Computed values

When initially adsorbate-free monoclinic HfO₂(-111) after uptake of 5.3 HCl per nm² (1.31 nm² cell) is calculated with r2SCAN+rVV10 (remark: a rebuilt layer, which a real surface needn't reach), the highest occupied state of the slab's upper half relative to the vacuum level is -7.55 eV and the lowest unoccupied state in the upper half of the slab, referenced to the vacuum level is -3.17 eV.